Within r2SCAN, oxygen vacancy (V_O) in amorphous gallium zinc oxide with Ga:Zn = 5:1 (174-atom sample no. 7, Fermi level at the conduction band minimum, against ½O2) (remark: a learned potential made the glass; not checked against measurements) is found to have an E_form,min + E_mig (long-range), charge +2 of 4.70 eV.
an O vacancy in amorphous In-Ga-Zn oxide (In:Ga:Zn = 1:2:1) (171-atom sample no. 8, Fermi level at the conduction band minimum, against ½O2) was studied in DD-PBE0 (remark: a learned potential made the glass; not checked against measurements; corrected for the glass's own relaxation), where its E_form,min + E_mig (long-range), charge +2 equals 4.98 eV.
oxygen vacancy (V_O) in amorphous gallium zinc oxide with Ga:Zn = 2:1 (mean over samples, Fermi level at the conduction band minimum, against ½O2) was studied in HSE06 (relaxed in HSE06) (remark: a learned potential made the glass; not checked against measurements), where its E_form,min + E_mig (long-range), charge +2 equals 5.04 eV.
oxygen vacancy in amorphous Ga2O3 (180-atom sample no. 1, Fermi level at the conduction band minimum, against ½O2) was studied in r2SCAN (remark: a learned potential made the glass; not checked against measurements), where its E_form,min + E_mig (long-range), charge +2 equals 5.39 eV.
Within HSE06 (relaxed in HSE06), H interstitial in amorphous In-Ga-Zn-O (In:Ga:Zn = 2:3:1) (174-atom sample no. 4, Fermi level at the conduction band minimum, against ½H2) (remark: a learned potential made the glass; the activation energy is too high, to judge by measurements) is found to have an E_form,min + E_mig (long-range), charge +1 of 0.33 eV.
oxygen vacancy in amorphous InGaZnO4 (cooling rate 3 K/ps) (168-atom sample no. 4, Fermi level at the conduction band minimum, against ½O2) was studied in HISS (remark: a learned potential made the glass; not checked against measurements), where its E_form,min + E_mig (long-range), charge +2 equals 5.01 eV.
interstitial hydrogen in amorphous indium gallium oxide (In:Ga = 1:1) (180-atom sample no. 3, Fermi level at the conduction band minimum, against ½H2) was studied in HISS (remark: a learned potential made the glass; the activation energy is too high, to judge by measurements; the highest saddle's energy is only estimated), where its E_form,min + E_mig (long-range), charge +1 equals 0.76 eV.
an O vacancy in amorphous In-Ga-Zn oxide (In:Ga:Zn = 2:1:1) (mean over samples, Fermi level at the conduction band minimum, against ½O2) was studied in HISS (remark: a learned potential made the glass; not checked against measurements), where its E_form,min + E_mig (long-range), charge +2 equals 4.13 eV.